Computed values

Task: estimate the DFT-HSE06 result for Mg2Y3Sn in #164 (+1.2% biaxial strain in the (0001) plane).
Answer: computed band gap 0.00 eV